| Crystal | System | Functional | Remark | Result |
|---|---|---|---|---|
| freestanding (101)-oriented nonpolar Pbcn ZrO2 thin film with a thickness of 7 cation layers | orientation given in the axes of a 5.0 × 5.6 × 5.2 Å cell, both faces clean | r2SCAN+rVV10 | not checked against measurements; the Pbcn crystal isn't quite a minimum; the k-mesh can miss a band edge | electron affinity (EA) from the bulk conduction band minimum, higher-vacuum-level face 1.76 eV; bulk-based EA of the surface with the lower E_vac 1.16 eV |
| a free-standing (100) film of 7 cation layers cut from polar orthorhombic (Pmn21) HfO2 | indexed on a 3.4 × 5.1 × 3.8 Å cell, bare | HSE06 on r2SCAN+rVV10 geometries | not checked against measurements; it may have no barrier to the lower form; only metastable; the k-mesh can miss a band edge | χ (bulk CBM, two-surface average) 0.95 eV |